Simulation summary

Crystal & Symmetry & Case & Theory & Remark & Diffusion activation energy at constant vacancy concentration [eV] \\
\hline
RuAl & Pm-3m & Sb migration by the vacancy mechanism, starting from Sb on Ru's site and a vacancy of Ru, whose lowest pair has Sb moved to Al's site & r²SCAN & this method missed its lab check; may not be converged with the cell's size; an upper bound & 2.17 \\
Ti2CN & I41/amd & Pt migration by the vacancy mechanism, an ordered alloy, on Ti's site, paired with a vacancy of Ti & r²SCAN & this method missed its lab check & 3.17 \\
cubic hafnium nitride & Fm-3m & vacancy-mediated Ir diffusion, replacing nitrogen, with a nitrogen-site vacancy as its partner & RPBE on r2SCAN geometries & the same calculation in r2SCAN missed its lab check & 2.93 \\
trigonal intermetallic Ni$_{2}$Al$_{3}$ & P-3m1 & vacancy-mediated Fe diffusion, replacing nickel, with a nickel-site vacancy as its partner & r²SCAN & this method missed its lab check; the whole cell distorts, so it may depend on the cell's size & 2.36 \\
orthorhombic rhodium silicide & Pnma & vacancy-mediated Mo diffusion, Rh-substitutional, in a pair with V_Rh, axes chosen so that c > a > b & PBEsol on r2SCAN geometries & the same calculation in r2SCAN missed its lab check; an upper bound & 2.57 \\
MoP & P-6m2 & Sn migration by the vacancy mechanism, on P's site, paired with a vacancy of P & r²SCAN & this method missed its lab check & 2.08 \\
Ta2N & P-31m & Rh migration by the vacancy mechanism, on Ta's site, paired with a vacancy of Ta & r²SCAN & this method missed its lab check & 2.83 \\
hexagonal niobium disilicide & P6$_{2}$22 & vacancy-mediated Sb diffusion, replacing silicon, with a silicon-site vacancy as its partner & r²SCAN & this method missed its lab check & 0.52 \\
tetragonal tungsten disilicide & I4/mmm & vacancy-mediated vanadium diffusion, replacing tungsten, with a tungsten-site vacancy as its partner & PBEsol on r2SCAN geometries & the same calculation in r2SCAN missed its lab check; may not be converged with the cell's size; an upper bound & 6.85 \\
cubic niobium carbide & Fm-3m & vacancy-mediated Os diffusion, replacing niobium, with a niobium-site vacancy as its partner & optB86b-vdW on r2SCAN geometries & the same calculation in r2SCAN missed its lab check & 4.14 \\
hexagonal niobium nitride & P-6m2 & vacancy-mediated Sn diffusion, replacing niobium, with a niobium-site vacancy as its partner & r²SCAN & this method missed its lab check & 2.87 \\
hexagonal titanium aluminum carbide Ti$_{2}$AlC & P6$_{3}$/mmc & vacancy-mediated Pt diffusion, replacing aluminum, with an aluminum-site vacancy as its partner & r²SCAN & this method missed its lab check & 0.67 \\
tetragonal molybdenum disilicide & I4/mmm & vacancy-mediated Bi diffusion, replacing silicon, with a silicon-site vacancy as its partner & optB86b-vdW on r2SCAN geometries & the same calculation in r2SCAN missed its lab check; may not be converged with the cell's size & -0.12 \\
hexagonal tantalum nitride & P-6m2 & vacancy-mediated Li diffusion, replacing tantalum, with a tantalum-site vacancy as its partner & RPBE on r2SCAN geometries & the same calculation in r2SCAN missed its lab check; a structure wasn't relaxed in its final electronic state & 1.95 \\
Mo3Al & Pm-3n & Ca migration by the vacancy mechanism, on Mo's site, paired with a vacancy of Mo & optB86b-vdW on r2SCAN geometries & the same calculation in r2SCAN missed its lab check; an upper bound & 2.60 \\
Ru2Al3 & I4/mmm & Nb migration by the vacancy mechanism, on Al's site, paired with a vacancy of Al & RPBE on r2SCAN geometries & the same calculation in r2SCAN missed its lab check; a lower, disordered structure isn't counted; an upper bound & 1.02 \\
orthorhombic iridium monosilicide & Pnma & vacancy-mediated Rh diffusion, Rh_Si + V_Si start, lowest-energy pair with Rh on the Ir site, axes b < a < c & RPBE on r2SCAN geometries & the same calculation in r2SCAN missed its lab check; an upper bound & 0.22 \\
cubic platinum dialuminide & Fm-3m & vacancy-mediated Na diffusion, replacing aluminum, with an aluminum-site vacancy as its partner & RPBE on r2SCAN geometries & the same calculation in r2SCAN missed its lab check & 0.52 \\
hexagonal tungsten carbide & P-6m2 & vacancy-mediated Au diffusion, replacing tungsten, with a tungsten-site vacancy as its partner & RPBE on r2SCAN geometries & the same calculation in r2SCAN missed its lab check & 2.96 \\
cubic intermetallic ScAl & Pm-3m & vacancy-mediated Ca diffusion, starting from Ca_Al + V_Al, lowest-energy pair with Ca moved to the Sc site & RPBE on r2SCAN geometries & the same calculation in r2SCAN missed its lab check; the whole cell distorts, so it may depend on the cell's size; an upper bound & 2.39 \\
orthorhombic titanium disilicide & Cmcm & vacancy-mediated Pd diffusion, Ti-site substitution plus Ti vacancy, a < c < b cell convention & RPBE on r2SCAN geometries & the same calculation in r2SCAN missed its lab check & 3.63 \\
NiAl & Pm-3m & Ir migration by the vacancy mechanism, on Ni's site, paired with a vacancy of Ni & optB86b-vdW on r2SCAN geometries & the same calculation in r2SCAN missed its lab check & 3.21 \\
orthorhombic molybdenum mononitride & Pnma & vacancy-mediated Pd diffusion, Mo-site substitution plus Mo vacancy, b < c < a cell convention & optB86b-vdW on r2SCAN geometries & the same calculation in r2SCAN missed its lab check; the perfect host can distort, which makes this less sure; a structure wasn't relaxed in its final electronic state & 2.54 \\
orthorhombic dinickel silicide & Pnma & vacancy-mediated Sn diffusion, Ni-substitutional, in a pair with V_Ni, axes chosen so that c > a > b & PBEsol on r2SCAN geometries & the same calculation in r2SCAN missed its lab check; an upper bound & 1.00 \\
V2N & P-31m & Os migration by the vacancy mechanism, on V's site, paired with a vacancy of V & PBEsol on r2SCAN geometries & the same calculation in r2SCAN missed its lab check & 2.58 \\
hexagonal vanadium aluminum carbide & P6$_{3}$/mmc & vacancy-mediated Mo diffusion, replacing aluminum, with an aluminum-site vacancy as its partner & optB86b-vdW on r2SCAN geometries & the same calculation in r2SCAN missed its lab check & 1.21 \\
cubic tantalum carbide & Fm-3m & vacancy-mediated Sc diffusion, replacing tantalum, with a tantalum-site vacancy as its partner & PBEsol on r2SCAN geometries & the same calculation in r2SCAN missed its lab check; a saddle isn't fully relaxed & 5.98 \\
IrO2 & P42/mnm & Sc migration by the vacancy mechanism, on Ir's site, paired with a vacancy of Ir & RPBE on r2SCAN geometries & the same calculation in r2SCAN missed its lab check & 4.00 \\
hexagonal hafnium diboride & P6/mmm & vacancy-mediated Zn diffusion, replacing hafnium, with a hafnium-site vacancy as its partner & RPBE on r2SCAN geometries & the same calculation in r2SCAN missed its lab check; may not be converged with the cell's size; an upper bound & 4.89 \\
hexagonal tantalum disilicide & P6$_{2}$22 & vacancy-mediated Rh diffusion, replacing tantalum, with a tantalum-site vacancy as its partner & RPBE on r2SCAN geometries & the same calculation in r2SCAN missed its lab check; an upper bound; a lower path may be missing & 4.98 \\
Mo2C & Pbcn & Ir migration by the vacancy mechanism, on Mo's site, paired with a vacancy of Mo, axes a < c < b & optB86b-vdW on r2SCAN geometries & the same calculation in r2SCAN missed its lab check & 2.26 \\
hexagonal palladium silicide & P-62m & vacancy-mediated In diffusion, replacing palladium, with a palladium-site vacancy as its partner & PBEsol on r2SCAN geometries & the same calculation in r2SCAN missed its lab check & 1.18 \\